Dy2GeI2 [R-3m] | a calculation of effective masses (r²SCAN on HSE06+D3's structure, without spin-orbit coupling) | avg. m_h*: 0.74 m_0 | minimum eigenvalue of the hole effective-mass tensor: 0.53 m_0 | effective hole mass m_h* along the direction of largest mass: 3.98 m_0 | hole DOS mass: 1.53 m_0 | vertical energy spacing from the valence band edge to the next band below: 0.00 eV | minimum VB1–VB2 splitting over states near the VBM: 0.00 eV
ordered Sc0.125Al0.875N [Cm] | a calculation of effective masses (r²SCAN on HSE06's structure, without spin-orbit coupling) | avg. m_h*: 2.60 m_0 | minimum eigenvalue of the hole effective-mass tensor: 1.20 m_0 | effective hole mass m_h* along the direction of largest mass: 7.29 m_0 | hole DOS mass: 6.56 m_0 | vertical energy spacing from the valence band edge to the next band below: 0.30 eV | minimum VB1–VB2 splitting over states near the VBM: 0.05 eV
Be2GeSiN4 [I-4] | r²SCAN, averaged at 300 K, over all directions | avg. m_h*: 0.93 m_0
GeSiTe3 [C2/m] | r²SCAN+rVV10, without spin-orbit coupling, averaged at 300 K, over all directions | avg. m_h*: 0.66 m_0
Li2ZnSiTe4 [I-4] | r²SCAN+rVV10, averaged at 300 K | avg. m_h*: 0.61 m_0
Bi3Mo2SbO12 [P1] | r²SCAN, without spin-orbit coupling, averaged at 300 K, over all directions | avg. m_h*: 3.96 m_0
Cd2SnGeP4 [I-4] | r²SCAN, averaged at 300 K, over all directions | avg. m_h*: 0.42 m_0
Sr3SiO [Pnma] | r²SCAN+rVV10, averaged at 300 K | avg. m_h*: 0.26 m_0
wurtzite aluminum nitride [P63mc] | a calculation of effective masses (r²SCAN on HSE06's structure, without spin-orbit coupling) | avg. m_h*: 0.995 m_0 | minimum eigenvalue of the hole effective-mass tensor: 0.41 m_0 | effective hole mass m_h* along the direction of largest mass: 3.62 m_0 | hole DOS mass: 1.74 m_0 | vertical energy spacing from the valence band edge to the next band below: 0.25 eV | minimum VB1–VB2 splitting over states near the VBM: 0.15 eV
HfSnO4 [Cmmm] | r²SCAN+rVV10, averaged at 300 K | avg. m_h*: 1.81 m_0
corundum-type indium(III) oxide [R-3c] | r²SCAN+rVV10, averaged at 300 K | avg. m_h*: 3.40 m_0
YTa3O9 [P21/m] | a calculation of effective masses (r²SCAN on HSE06's structure, without spin-orbit coupling) | avg. m_h*: 2.91 m_0 | minimum eigenvalue of the hole effective-mass tensor: 1.52 m_0 | effective hole mass m_h* along the direction of largest mass: 12.59 m_0 | hole DOS mass: 9.24 m_0 | vertical energy spacing from the valence band edge to the next band below: 0.12 eV | minimum VB1–VB2 splitting over states near the VBM: 0.00 eV
KScS2 [R-3m] | r²SCAN+rVV10, without spin-orbit coupling, averaged at 300 K, over all directions | avg. m_h*: 0.73 m_0
scheelite-type sodium yttrium molybdate [I-4] | r²SCAN+rVV10, averaged at 300 K | avg. m_h*: 3.30 m_0
YMo2SbO9 [C2/c] | r²SCAN+rVV10, averaged at 300 K | avg. m_h*: 16.09 m_0
Ca4Bi2O [I4/mmm] | a calculation of effective masses (r²SCAN on HSE06's structure, without spin-orbit coupling) | avg. m_h*: 0.37 m_0 | minimum eigenvalue of the hole effective-mass tensor: 0.30 m_0 | effective hole mass m_h* along the direction of largest mass: 0.66 m_0 | hole DOS mass: 0.69 m_0 | vertical energy spacing from the valence band edge to the next band below: 0.00 eV | minimum VB1–VB2 splitting over states near the VBM: 0.00 eV
SrY2O4 [Pnma] | r²SCAN+rVV10, averaged at 300 K | avg. m_h*: 3.07 m_0
laurionite-type barium hydroxide iodide | r²SCAN, averaged at 300 K, over all directions | avg. m_h*: 1.92 m_0
irarsite (IrAsS) [P213] | r²SCAN, without spin-orbit coupling, averaged at 300 K, over all directions | avg. m_h*: 0.628 m_0
FeSi-type RuGe | r²SCAN, without spin-orbit coupling, averaged at 300 K, over all directions | avg. m_h*: 1.966 m_0
Cd4ZnS5 [R3m] | r²SCAN+rVV10, without spin-orbit coupling, averaged at 300 K, over all directions | avg. m_h*: 1.005 m_0
K2TeO3 [P-3] | r²SCAN, without spin-orbit coupling, averaged at 300 K, over all directions | avg. m_h*: 3.24 m_0
Ti3Sn2O10 [Cmm2] | r²SCAN+rVV10, averaged at 300 K | avg. m_h*: 1.93 m_0
ordered Mg0.5Cd0.5Br2 [R-3m] | r²SCAN+rVV10, averaged at 300 K | avg. m_h*: 3.30 m_0
ScInF6 [R-3] | r²SCAN+rVV10, averaged at 300 K | avg. m_h*: 9.88 m_0
IrSb2 [P21/c] | r²SCAN, without spin-orbit coupling, averaged at 300 K, over all directions | avg. m_h*: 0.31 m_0
AgZnInSe3 [C2221] | r²SCAN+rVV10, without spin-orbit coupling, averaged at 300 K, over all directions | avg. m_h*: 0.68 m_0
calcium scandate [Cmce] | a calculation of effective masses (r²SCAN on HSE06's structure, without spin-orbit coupling) | avg. m_h*: 2.09 m_0 | minimum eigenvalue of the hole effective-mass tensor: 0.76 m_0 | hole DOS mass: 5.61 m_0 | vertical energy spacing from the valence band edge to the next band below: 0.35 eV | minimum VB1–VB2 splitting over states near the VBM: 0.06 eV | magnitude of the exchange splitting of the valence band edge: 0.00 eV
K2BeSe2 [Ibam] | r²SCAN, averaged at 300 K, over all directions | avg. m_h*: 1.98 m_0
Sc3InS6 [I41/amd] | r²SCAN+rVV10, averaged at 300 K | avg. m_h*: 1.75 m_0
CaY2S4 [Pnma] | r²SCAN+rVV10, averaged at 300 K | avg. m_h*: 0.82 m_0
Ba2ZnTeO6 [Fm-3m] | r²SCAN, without spin-orbit coupling, averaged at 300 K, over all directions | avg. m_h*: 2.21 m_0